At the HSE06 level, ordered Cd0.8Zn0.2Se0.4Te0.6(010) in Imm2, no. 44 (8.8 Å film) shows an electron affinity of 3.77 eV.
At the DD-RSH-CAM level, La4N2Se3 in C2/c, no. 15 shows a calculated widest gap near the Fermi level of 2.592 eV and a calculated gap between filled and empty levels of 2.592 eV.
At the HSE06 level, Sc2O(11-20) in P-3m1, no. 164 (4.8 Å film) shows a calculated band gap of 0.00 eV.
At the r2SCAN level, Sc5RuAl4 in P4/mmm, no. 123 shows an energy of formation of -0.56 eV/atom.
At the r2SCAN level, Si2GeSn in P2/m shows a shortest distance between two atoms other than H of 2.418 Å.
According to HISS, Hg2As3Br(100) in C2/c, no. 15 (8.0 Å film) has a calculated smallest direct gap of 2.476 eV.
At the HSE06 level, a neutral copper-on-yttrium antisite (12-fold site) in Y5AgCu2 in I4/mcm, no. 140 (32-atom cell) shows a density of states within about 0.4 eV of the Fermi level of 0.901 states/eV per atom.
According to GFN1-xTB (tight binding), an antimony-for-silicon substitution (site 3 of 5) in Si5C in P2/m, no. 10 (1 in 20) has a density of states within about 0.4 eV of the Fermi level of 0.270 states/eV per atom.
According to HSE06, ordered Sn0.5Ge0.5Te(100) in Fdd2, no. 43 (19.4 Å film) has an electron affinity of 4.13 eV.
At the r2SCAN level, a neutral Fe vacancy in Mn5FeGe3 in P63/mcm (36-atom cell) shows a density of states within about 0.4 eV of the Fermi level of 0.555 states/eV per atom, a spin polarisation near the Fermi level of -40.46 %, a net spin moment of the cell of 74.09 μB and a largest spin moment on one atom of 3.557 μB.
At the HSE06 level, a neutral nitrogen interstitial in BaCeN2 in P63/mmc, no. 194 (32-atom cell, from the pure elements) (remark: doubtful: it includes the strain energy of another functional's geometry) shows a defect formation energy of 1.22 eV.
At the PET-OMat-S (machine-learned potential) level, Ta4Nb5(10-10) in P-3m1, no. 164 (16.1 Å film) shows a surface energy of 2.25 J/m2.
At the HSE06 level, Au8In(100) in C2/m, no. 12 (8.6 Å film) shows a calculated band gap of 0.00 eV.
According to mBEEF, BaSrPtGe(11-20) in R3m, no. 160 (11.0 Å film) has a work function of 2.85 eV.
At the r2SCAN level, the (110) surface of Mg8In3 in C2/m (8.1 Å film) shows a work function of 3.44 eV.
At the HSE03 level, SrYSe2F(101) in P4/nmm, no. 129 (7.8 Å film) shows an ionization energy of 4.50 eV.